TASK predicts that a V_O–2H complex near the a-SiO₂/a-InGaZnO₄ interface in model 2 (2.3 Å into the a-InGaZnO₄ from interface 1) (remark: one site in one model; shallow levels aren't counted; the passivant doesn't stay bonded at the defect; the defect moves or rebonds away from this site; its depth differs with its charge) has a stable charge state q at EF = EV (amorphous InGaZnO₄) of 4 e and a thermodynamically stable charge state for EF at the a-InGaZnO₄ CBM of 0.00 e.